Ca2YLu3O8 in Cm by r²SCAN => orientationally averaged effective hole mass (harmonic average) 1.426 m_0, ΔH_mix relative to CaLu2O4 (Cmcm) and CaY2O4 (Cmcm) 0.993 meV atom⁻¹
yttrium cobalt phosphide (Y2Co12P7) in #174, Se-for-P substitution (site 1 of 3), site fraction 1/14 by GGA-PBEsol => energy of substitution 1.59 eV
lanthanum rhodium phosphide (LaRh2P2) in #69, As-for-P substitution (4-fold site), site fraction 1/12 by HISS => electronic DOS in a window of about ±0.4 eV centered on the Fermi energy 0.265 states/eV per atom
tetragonal double perovskite strontium zinc tungstate(100) surface, slab thickness = 11.1 Å by LDA => CBM depth below vacuum 2.99 eV
Li3ClI2 in #44, Te-for-I substitution, site fraction 1/10 by r²SCAN => net spin magnetisation per cell 1 μB, maximum spin magnetic moment on a single atom 0.478 μB
Ag2HgGeS3Te in Cm by OFR2 (remark: doubtful: the gap is so narrow that the bands may be crossed or inverted) => calculated bandgap 0.03 eV
InGa3Te3Se in #156, Bi-for-Se substitution, site fraction 1/4 by BEEF-vdW (remark: doubtful: the moment doesn't fit the electron count, so bands are partly filled on this k-mesh) => calculated electronic gap between occupied and empty levels 0.000 eV
Mn3Ni in P63/mmc, (0001) surface, 3.9 Å film by LDA => electronic DOS in a window of about ±0.2 eV centered on the Fermi energy 1.658 states/eV per atom